| crystal | case | functional | remark | result |
|---|---|---|---|---|
| α-cristobalite SiO2(101) with 4.9 single silanols per nm² | band of the antisymmetric Si-O stretch of O bonded to two Si (one mode per cell) at the reacting site after the step O-H* + Si(nPr)(OMe)3 → O-Si(nPr)(OMe)2* + MeOH, 1.6 nm² cell | DFT (PBEsol) | the product may have lower forms | ⟨d⟩ of the stretching bonds 1.625 Å |
| (110)-oriented Si with Cl surface termination | band of the antisymmetric Si-Cl stretch of Cl bonded to Si (2 modes per cell) at the reacting site after the step SiCl2(g) + Cl* → SiCl3* (at a surface Si atom), in-plane cell area of 1.3 nm² | r2SCAN+rVV10 | the product may have lower forms | ⟨d⟩ of the stretching bonds 2.036 Å; bond-projected interatomic force constant in Cartesian coordinates 15.1 eV/Å² |
| H/Si0.5Ge0.5(100)-(2×1) with two H per dimer (one on each atom) | band of the Ge-H stretch of GeH bonded to two Ge and Si (one mode per cell) at the reacting site after the step Si-H* + Hf(NMe2)4 → Si-Hf(NMe2)3* + HNMe2, in-plane cell area of 1.2 nm² | rev-vdW-DF2 | one random arrangement of the alloy; the product may have lower forms | ⟨d⟩ of the stretching bonds 1.564 Å |
| α-Al2O3(0001) (hydroxylated, bridging OH: 15.3 nm⁻²) | band of the O-H stretch of OH bonded to two Al (the lower in wavenumber of 2 such; 2 modes per cell) at the reacting site before the step O-H* + Hf(MeCp)2Me(OMe) → O-Hf(MeCp)2(OMe)* + CH4, in-plane cell area of 1.4 nm² | rev-vdW-DF2 | - | ⟨d⟩ of the stretching bonds 0.972 Å |
| hydroxylated bixbyite In2O3(111) surface with 3.4 bridging OH/nm² | band of the Hf-O stretch of OH bonded to Hf and In (mixed with the In-O stretch of OH bonded to Hf and In; skeletal bend at In bonded to six O; one mode per cell) at the reacting site after the step O-H* + HfCl4 → O-HfCl3* + HCl, in-plane cell area of 1.8 nm² | r2SCAN+rVV10 | the product may have lower forms | ⟨d⟩ of the stretching bonds 2.129 Å; bond-projected interatomic force constant in Cartesian coordinates 6.9 eV/Å²; contribution of the assigned motion to the band 38 % |
| AlN(0001) with three NH2 and one NH3 per four surface Al atoms (one adsorbate on each) | band of the N-H stretch of hydrogen-bonded NH3 bonded to Al (the lower in wavenumber of 2 such; 3 modes per cell), in-plane cell area of 1.0 nm² | rev-vdW-DF2 | the slab has an unscreened polarization field | ⟨d⟩ of the stretching bonds 1.056 Å |
| H/Ge(110) (H-capped everywhere but the reacting site) | band of the Ge-H stretch of GeH bonded to three Ge (2 modes per cell) at the reacting site after the step SiH4(g) → SiH3* + H* (at two bonded surface atoms (bare Ge and bare Ge)), in-plane cell area of 1.4 nm² | r2SCAN+rVV10 | the product may have lower forms | ⟨d⟩ of the stretching bonds 1.545 Å; bond-projected interatomic force constant in Cartesian coordinates 14.7 eV/Å² |
| hydroxylated m-HfO2(-111) with 2.3 terminal and 2.3 bridging OH groups per nm² | band of the O-H stretch of OH bonded to Hf (2 modes per cell) at the reacting site before the step Mo(CO)6 → Mo(CO)5* + CO, in-plane cell area of 1.3 nm² | rev-vdW-DF2 | - | ⟨d⟩ of the stretching bonds 0.972 Å |
| (0001) face of beta-Si3N4 carrying 6.0 NH2 sites and 6.0 NH sites per nm² | band of the symmetric N-H stretch of hydrogen-bonded NH2 bonded to Si (one mode per cell) at the reacting site before the step N-MoF5* + NH3 → N-MoF4(NH2)* + HF (earlier: MoF6 binds at N-H and loses F as HF; one surface proton had also moved), in-plane cell area of 1.5 nm² | r2SCAN+rVV10 | - | ⟨d⟩ of the stretching bonds 1.013 Å; bond-projected interatomic force constant in Cartesian coordinates 41.2 eV/Å²; hydrogen-bonding distance r(H···N) 2.18 Å |
| hydrogen-terminated Si-face 4H-SiC(0001) surface (one H on each surface Si) | band of the Si-H stretch of SiH bonded to three C (4 modes per cell) at the reacting site after the step Si-H* + MoO2Cl2 → Si-MoO2Cl* + HCl, in-plane cell area of 1.0 nm² | r2SCAN+rVV10 | the product may have lower forms | ⟨d⟩ of the stretching bonds 1.484 Å; bond-projected interatomic force constant in Cartesian coordinates 16.3 eV/Å² |